We ran HISS on Y$_{3}$RuZn$_{2}$ (P4/mmm, No. 123) (remark: without LO-TO splitting) and found that its highest phonon wavenumber at q = 0 (without LO–TO splitting) is 203 cm-1.